{"compound": "TaNb3N4", "space_group": "P-6m2", "system": "V substituting for Nb (site 2 of 2), 1 in 12", "method": "MACE-MPA-0 (machine-learned potential)", "substitution energy E_sub [eV]": 0.87}
{"compound": "Pt5CdAs", "space_group": "P4/mmm", "system": "Si_As defect, 1/4 substitution", "method": "PET-OMAD-S (machine-learned potential)", "substitution energy E_sub [eV]": -1.46}
{"compound": "zincblende GaP", "system": "Pb_Ga defect, 1/16 substitution", "method": "MACE-MPA-0 (machine-learned potential)", "substitution energy E_sub [eV]": 2.01}
{"compound": "NbWS4", "space_group": "P-6m2", "system": "Sc_Nb defect, 1/4 substitution", "method": "GGA-PBE", "remark": "doubtful: it includes the strain energy of another functional's geometry", "substitution energy E_sub [eV]": -0.08}